Calculated properties

At the HSE06 (VASP, on relaxed structures, hybrid on mesh: True) level, Si migration along the O-Si⁴⁺-O path at the Si(110)/SiO2 interface (model B, around site 9, Si-O-Si angles 130° and 122°) shows a defect formation energy relative to the atom in c-Si of 3.95 eV.